- Y₂Sc₂In₂GaN₇ (Imm2): DFT-PBE calculated electronic band gap 1.27 eV
- corundum-type In2O3 (R-3c), (0001) surface, 4.9 Å film: HSE06@PBE calculated electronic band gap 2.69 eV; vs measured: bulk In2O3 (corundum (α), R-3c): optical gap 3.7 eV
- ordered Cd₀.₇₅Hg₀.₂₅Se (R3m), neutral Se vacancy (site 1 of 4), 32-atom host supercell, chemical potentials taken from the elemental phases: PET-OMat-S (machine-learned potential) defect formation energy 2.73 eV
- NbWS₃Te (P3m1), S-site Cl (site 2 of 3), 1 in every 12 substituted: PBE+D3(BJ) a 3.281 Å, lattice constant c 12.59 Å, ⟨d_NN⟩ (dopant site, 3-fold coordination) 2.551 Å, per-atom volume change ΔV/V_0 2.171 %
- In₃AlGa₂P₆ (P31m): DFT-PBEsol calculated largest energy gap near the Fermi level 0.962 eV, calculated E_gap (HOMO-LUMO) 0.962 eV
- fluorite-type lutetium dihydride, Lu-site Ti, 1 in every 8 substituted: DFT-r2SCAN ΔE_sub 1.17 eV
- MnFePd6 (Fm-3m), neutral Pd-on-Mn antisite, 32-atom cell, from the pure elements: DFT-PBE defect formation energy 1.06 eV
- β-Si3N4 (P63/m), (0001) surface, 7.3 Å film: DFT-PBE calculated electronic band gap 1.96 eV; vs measured: bulk Si3N4 (amorphous): band gap 5.0 eV (298 K)
- Cd₂AsI (P3m1), nanosheet, 1L: DFT-HSE06 E_vac − E_CBM 3.50 eV
- La₃Ni₂B₂N₃ (100) (I4/mmm), 5.6 Å slab: DFT-PBE (remark: doubtful: it includes the strain energy of another functional's geometry) E_surf 1.52 J/m^2
- GaAl4P5 (Cm), In substituting for Al (site 1 of 4), 1 in 12: vdW-DF-cx calculated largest energy gap near the Fermi level 1.443 eV, calculated E_gap (HOMO-LUMO) 1.443 eV
- RbLiSe (P4/nmm), Zn substituting for Li, 1 in 8: DFT-PBEsol calculated largest energy gap near the Fermi level 1.881 eV, calculated E_gap (HOMO-LUMO) 0.000 eV